First-principles data

PBEsol predicts that a thin (010)-oriented layer of RhCu5 intermetallic (~7 Å thick, outermost Cu replaced by Pt) has a workfunction of 5.64 eV.
SevenNet-l3i5 (machine-learned potential) gives a neutral Se vacancy (site 1 of 3) in platinum niobium selenide PtNb2Se6 (C2/m) (27-atom simulation cell, with respect to the elemental phases) (remark: doubtful: it includes the strain energy of another functional's geometry) an energy of formation of 1.71 eV.
r2SCAN+rVV10 predicts that an isolated sheet of mercury bromide HgBr2 (P-3m1) (2-layer-thick film) has an ionisation energy of 7.28 eV.
r2SCAN predicts that a Mn substitutional on Ti in ilmenite TiMgO3 (1 of 14 replaced) has a cell parameter a of 5.045 Å, a unit-cell edge length c of 13.86 Å, a ⟨d⟩ from the doped site to its 6 NNs of 1.921 Å and a volume change per atom of -0.452 %.
r2SCAN+rVV10 gives a neutral Cl vacancy in a sheet of CaO4Cl2 (28-atom supercell) (remark: doubtful) an ionisation energy of 4.37 eV.
SevenNet-0 (machine-learned potential) predicts that a neutral Gd vacancy in gadolinium manganese silicide GdMnSi (P4/nmm) (24-atom simulation cell, with respect to the elemental phases) has an energy of formation of 2.37 eV.
PBEsol+DMFT predicts that neutral antisite Fe on the Zr sublattice in Zr2Fe3Ni intermetallic (R-3m) (24-atom supercell) (remark: not the ground state) has a largest persistent d-electron local moment in the paramagnet of 2.150 Bohr magnetons and a largest instantaneous d-electron local moment of 2.505 Bohr magnetons.
HSE06 predicts that the (001) surface plane of zirconium titanium molybdenum nitride Zr2Ti4MoN7 (C2/m) (13.5 Å thick film) (remark: doubtful: it includes the strain energy of another functional's geometry) has a surface energy of 1.86 J m⁻².
SCAN+rVV10 predicts that an O substitutional on S in 1T-TaS2 (with 12.5% oxygen) has an electronic DOS in a window of about ±0.4 eV centered on the Fermi energy of 0.437 states/eV per atom.
r2SCAN predicts that the palladium gold indium antimonide Pd3Au3InSb (Pm) has an electronic DOS in a window of about ±0.4 eV centered on the Fermi energy of 0.390 states/eV per atom, a shear modulus (VRH average) of 21.04 GPa, a polycrystalline Young's modulus (Hill) of 60.04 GPa, a frequency of the highest optical mode at Γ in the computed cell of 156.2 cm-1, a mixing energy relative to Pd6InSb and Au6InSb in the P-6m2 structure of -29.12 meV atom⁻¹ and a polycrystalline Poisson's ratio ν (Hill average) of 0.427.
PBEsol gives V3FeN (Cmcm) a θD from elastic constants of 554.4 K.
HISS gives the (010) surface plane of calcium aluminum silicide Ca2AlSi (Amm2) (6.6 Å thick film) a workfunction of 3.45 eV.
PET-OMat-S (machine-learned potential) predicts that the magnesium indium nitride Mg2InN (R-3m) has a cell volume per atom of 17.3 Å3/atom.
HSE06 predicts that the cadmium mercury telluride CdHg3Te4 (Amm2) (remark: doubtful: it includes the strain energy of another functional's geometry) has a mixing energy relative to CdTe and HgTe in the P42/mnm structure of 1.933 meV atom⁻¹.
PBEsol predicts that a neutral Zn vacancy in ZnSr2GeN (P-1) (30-atom simulation cell, with respect to the elemental phases) has an energy of formation of -0.17 eV.
HSE06 predicts that the (100) surface of CaPt2GaSi (P4/nmm) (8.3 Å film) has an electronic DOS in a window of about ±0.2 eV centered on the Fermi energy of 0.378 states/eV per atom.
PBEsol gives a thin (010)-oriented layer of Ru2CuAl3 intermetallic (t_film ≈ 12 Å, surface ∥ parent {110}_cubic, outermost Ru → Co) an electronic DOS in a window of about ±0.2 eV centered on the Fermi energy of 0.488 states/eV per atom, a spin polarization around the Fermi energy of -2.45 % and a largest atomic spin magnetic moment of 0.462 Bohr magnetons.
HSE06 predicts that a Nb substitutional on Zr (site 2 of 2) in hafnium zirconium nitride HfZr4N5 (I4/mmm) (with 25% niobium) (remark: doubtful: the average over energy may be far from the value at the Fermi level itself, and can even change the other way) has an electronic DOS in a window of about ±0.4 eV centered on the Fermi energy of 0.258 states/eV per atom.
HSE06 gives a thin (100)-oriented layer of BaMgGa3 intermetallic (approximately 14 Å thick) a workfunction of 3.45 eV.
HSE06 gives the (100) surface plane of CuIn intermetallic (I4/m) (14.1 Å thick film) a calculated energy band gap of 0.00 eV.
PBEsol predicts that the (010) surface of Sr2PtZn (P21/m) (4.4 Å film) has a surface energy of 0.63 J m⁻².
vdW-DF2 gives Zn5STe4 (100) (Imm2) (4.2 Å thick film) a calculated energy band gap of 2.16 eV.
r2SCAN gives the (110) surface plane of zirconium zinc oxide Zr3ZnO (Cmcm) (9.7 Å thick film) a workfunction of 3.47 eV.
LDA predicts that a Cd substitutional on Cu in PdCuSn4 intermetallic (Fmmm) (1 of 4 replaced) (remark: doubtful: it includes the strain energy of another functional's geometry) has an energy of substitution of -0.11 eV.